Simulation summary

1. OH-terminated amorphous HfO₂ (6.7 OH nm⁻²), tetrakis(dimethylamido)hafnium adsorbed on a full inhibitor layer of FC6H4NH2 (bound by FC6H4NH2 + OH* → C6H5NF* + H2O; 3.3 per nm²), cell footprint 1.19 nm², gas pressure set to 10 Pa: transition-state theory on r2SCAN+rVV10 (remark: not checked against measurements; one patch of a glass that a learned potential made; with estimated vibrations) log10 of the equilibrium fractional coverage by the intact molecule at 250 °C, ignoring reactions -7.8
2. beta-Si₃N₄ (0001) with 6.0 OH and 6.0 NH groups per nm², trimethoxy(propyl)silane adsorbed, cell footprint 1.50 nm², gas pressure set to 10 Pa: transition-state theory on HSE06-D3(BJ)//r2SCAN+rVV10 (remark: not checked against measurements; the slab has a lower form) log10 of the equilibrium fractional coverage by the intact molecule at 250 °C, ignoring reactions -6.1
3. amorphous WO3 with 4.1 OH per nm² (a model of tungsten's native oxide), carrying the product of O-H* + Ru(acac)3 → O-Ru(acac)2* + Hacac, H2 adsorbed, 1.46 nm² cell, gas at 10 Pa: transition-state theory on HSE06-D3(BJ)//r2SCAN+rVV10 (remark: not checked against measurements; one patch of a glass that a learned potential made; the precursor's own reaction is doubtful) log10 of the equilibrium fractional coverage by the intact molecule at 250 °C, ignoring reactions -8.0
4. clean Ru(0001), bis(acetylacetonato)dicarbonylruthenium adsorbed on a full inhibitor layer of bis(dimethylamino)dimethylsilane (bound by SiMe2(NMe2)2 → SiC6H17N2* + ½ H2; 1.9 per nm²), less one molecule per cell,, cell footprint 1.57 nm², gas pressure set to 10 Pa: transition-state theory on r2SCAN+rVV10 (remark: not checked against measurements; with estimated vibrations) log10 of the equilibrium fractional coverage by the intact molecule at 250 °C, ignoring reactions 0.0
5. amorphous InGaZnO4 with 6.9 OH per nm², bis(ethylcyclopentadienyl)ruthenium adsorbed on a full inhibitor layer of aniline (bound by aniline + OH* → C6H6N* + H2O; 4.3 per nm²), 1.16 nm² cell, gas at 10 Pa: transition-state theory on rev-vdW-DF2//r2SCAN+rVV10 (remark: not checked against measurements; one patch of a glass that a learned potential made; the slab has a lower form; with estimated vibrations) log10 of the equilibrium fractional coverage by the intact molecule at 250 °C, ignoring reactions -8.8
6. clean TiN(100) surface, TiI4 adsorbed on a full inhibitor layer of aniline (bound by aniline → C6H6N* + ½ H2; 4.5 per nm²), cell footprint 1.78 nm², gas pressure set to 10 Pa: transition-state theory on optB88-vdW//r2SCAN+rVV10 (remark: not checked against measurements; with estimated vibrations) log10 of the equilibrium fractional coverage by the intact molecule at 400 °C, ignoring reactions -9.8
7. bare Pt(111), methoxo(methyl)bis(methylcyclopentadienyl)hafnium adsorbed, 1.07 nm² cell, gas at 10 Pa: transition-state theory on r2SCAN+rVV10 (remark: its electronic state is in doubt) log10 of the equilibrium fractional coverage by the intact molecule at 250 °C, ignoring reactions 0.0
8. hydroxylated α-cristobalite SiO₂(101) (4.9 single silanols/nm²), tricarbonyl(trimethylenemethane)ruthenium adsorbed, cell footprint 1.63 nm², gas pressure set to 10 Pa: transition-state theory on rev-vdW-DF2//r2SCAN+rVV10 (remark: not checked against measurements) log10 of the equilibrium fractional coverage by the intact molecule at 250 °C, ignoring reactions -8.9
9. bare Mo(110), tris(tert-butoxy)(hydroxy)silane adsorbed on a full inhibitor layer of aniline (bound by aniline → C6H6N* + ½ H2; 2.6 per nm²), 1.54 nm² cell, gas at 10 Pa: transition-state theory on r2SCAN+rVV10 (remark: not checked against measurements; with estimated vibrations) log10 of the equilibrium fractional coverage by the intact molecule at 250 °C, ignoring reactions -6.9
10. clean Cu(111), RuO4 adsorbed on a full inhibitor layer of butyl(dimethylamino)dimethylsilane (bound by SiMe2(nBu)(NMe2) → SiC8H20N* + ½ H2; 1.3 per nm²), less one molecule per cell,, cell footprint 1.48 nm², gas pressure set to 10 Pa: transition-state theory on r2SCAN+rVV10 (remark: not checked against measurements; a better pose may have been missed; with estimated vibrations) log10 of the equilibrium fractional coverage by the intact molecule at 250 °C, ignoring reactions 0.0
11. clean W(110), MoCl5 adsorbed on a full inhibitor layer of acetone (bound by acetone → C3H5O* + ½ H2; 4.7 per nm²), less one molecule per cell,, cell footprint 1.48 nm², gas pressure set to 10 Pa: transition-state theory on optB88-vdW//r2SCAN+rVV10 (remark: not checked against measurements; the inhibitors move aside, over an unknown barrier; with estimated vibrations) log10 of the equilibrium fractional coverage by the intact molecule at 400 °C, ignoring reactions 0.0
12. clean C54-TiSi₂(001) surface, MoCl5 adsorbed on a full inhibitor layer of bis(dimethylamino)dimethylsilane (bound by SiMe2(NMe2)2 → SiC4H12N* + C2H6N*; 1.3 per nm²), cell footprint 1.57 nm², gas pressure set to 10 Pa: transition-state theory on optB88-vdW//r2SCAN+rVV10 (remark: not checked against measurements; the inhibitors move aside, over an unknown barrier; the slab has a lower form; with estimated vibrations) log10 of the equilibrium fractional coverage by the intact molecule at 400 °C, ignoring reactions 0.0